Computed values

1. La$_4$YSe$_5$ (I4/m): r2SCAN+rVV10 volume-specific absorption cross-section σ$_{abs}$/V of a small sphere in H₂O (400–700 nm) 38 μm²/μm³, volume-specific absorption cross-section σ$_{abs}$/V of a small sphere in H₂O (700–1350 nm) 16 μm²/μm³